When the transition state of the gas-phase reaction Hf(N(CH3)2)3Cp + cyclo[CH2SiH2CH2SiH2] → Hf(CH2SiH2CH2SiH2(cyclo[CHCHCHCHCH]))(N(CH3)2)3 (singlet path; second reactant: a molecular model of a carbosilane ring of two Si; surface modeled: a low-k organosilicate) is calculated with ωB97X-D3(BJ) (remark: another of the model's groups binds in the highest saddle, which may lie too low), the Si-C distance (forming bond) is 2.57 Å and the Mayer bond order of the developing silicon–carbon bond is 0.25.
We ran HSE06 (partly with r2SCAN force constants) + T-matrix and Boltzmann transport on zirconium substituting for gallium in gallium arsenide (zero net charge, N↑ − N↓ = 1) (remark: the same calculation in r2SCAN missed its lab check; leaves out scattering by the defect's spin or reorientation; from a small supercell, whose images affect the defect strongly) and found that its defect density threshold for 10% suppression of κph at T = 300 K is 2.4e+18 per cm³ and its defect density threshold for 50% suppression of κph at T = 300 K is 6.8e+19 per cm³.
When a Cl atom (bonded to Mo, and to La of the surface; accepting 2 H bonds from O) of intact adsorbed MoO2Cl2 on hydroxylated (0001) slab of hexagonal La2O3 (OH coverage: 10.0 nm⁻²) (0.83 nm⁻² coverage) is calculated with r2SCAN on r2SCAN+rVV10 geometries (remark: one of several forms of this termination; the surface is metastable, as it has a lower form; partly dissociated, with a bond stretched by over 18%; a bond of the surface opens), the initial-state Bader charge of Cl (no core hole) is -0.72 e.
We ran DD-PBE0 on HSE06 geometries on a complex of niobium substituting for hafnium and calcium substituting for hafnium in monoclinic hafnium oxide (P2_1/c) (charge 0, spin 1/2, about C1 symmetry, nucleus: O with 3 Hf at 2.04 to 2.19 Å, 2.79 Å from the atom with the most spin) (remark: this charge is never the stable one; the sign means little, as η is near 1) and found that its quadrupolar coupling constant χ of oxygen-17 is 1.36 MHz.
When an O atom (bonded to 1 In and 2 Ga; 3.62 Å from the defect) at an O vacancy (charge 0; the missing O was bonded to 3 Ga; nearest metals Ga at 1.5 Å, Ga at 1.6 Å, Ga at 2.6 Å, In at 3.1 Å and Ga at 3.4 Å) in amorphous In-Ga-O with In:Ga = 1:2 is calculated with r2SCAN (remark: not checked against measurements; a learned potential made the glass; with the core hole its sign may differ), the initial-state O 1s core-level shift (CLS) from the mean O binding energy in the defect-free film is 0.17 eV and the initial-state O 1s core-level binding energy shift relative to the same atom in the defect-free structure is -0.12 eV.
We ran optB88-vdW//rev-vdW-DF2 on the CHNH–H bond-breaking step CH2NH* → CHNH* + H* on Al-terminated D023-ZrAl3(110) (remark: not checked against measurements) and found that its energy of reaction with all species adsorbed separately is 0.08 eV.
When missing O atom with H added, near the boundary of amorphous ZrO2 on amorphous SiO2 (z = 0.3 Å into amorphous ZrO2, with z = 0 at interface 1) is calculated with r2SCAN (remark: one site in one model; a lower structure may be missing; not checked against measurements), the passivation energy with respect to molecular H2 for EF at midgap of amorphous ZrO2 (exothermic < 0) is -0.45 eV.
We ran ωB97X-D3(BJ) on the protolytic elimination of CH4 from Al(CH3O)(CH3)Cl + CH3OH to form Al(CH3O)2Cl in the gas phase and found that its length of the new aluminum–oxygen bond in the first reaction product is 1.67 Å, its Al-O Mayer BO (bond formed, product 1) is 1.22, its net atomic charge of Al in the first product by Hirshfeld partitioning is 0.67 e, its d(H–C) of the new bond in the second product is 1.10 Å and its MBO of the newly formed H–C bond in product 2 is 1.00.
We ran RPBE//rev-vdW-DF2 on the reaction CH2NHC* → CHNHC* + H* on Co/Si-terminated CoSi2(110) and found that its activation energy (Ea) relative to the adsorbed reactant state is 0.71 eV.
When the aqueous oxidation of the Si-Si bond of SiF-Si at a corner of a ten-atom cage cut from silicon and capped with H, as on a (111) face (a cluster model of silicon) by H2SO5 (3 extra waters included explicitly, relative to the preassociated etchant at 1 M, single-step oxidation path) is calculated with ωB97M-V/SMD//B3LYP-D4 (remark: this method missed its lab check), the electronic energy of the reactant complex relative to the isolated reactants is -24.4 kJ mol⁻¹, the electronic energy of the transition state relative to the separated reactants (2 Si-O bonds form, Si-Si breaks, O-O breaks and 2 H transfers) is 55.9 kJ/mol and the electronic energy ΔE of the product complex referenced to the free reactants is -534.1 kJ mol⁻¹.
When one nitrogen atom introduced into the amorphous TaC structure (single periodic cell, energetically preferred site, surrounded by Ta at 2.09, 2.10, 2.21, 2.23, 2.45 Å, static energies without ZPE) is calculated with r2SCAN (remark: not checked against measurements; the glass itself settled at a site, which makes this unsure; a cell of the glass isn't fully settled; a most stable site has a host atom moved to another place, and a lower one may have been missed; a learned potential made the glass), the dissolution energy per atom from gaseous N2 at the most stable site is -2.43 eV.
When gaseous SH(OMe) (name: hydrido(methoxo)sulfur) is calculated with binary-encounter-Bethe (BEB) theory on G0W0 levels//ωB97X-D3(BJ) (remark: not checked against measurements), the electron impact energy at maximum σ_ion is 75 eV.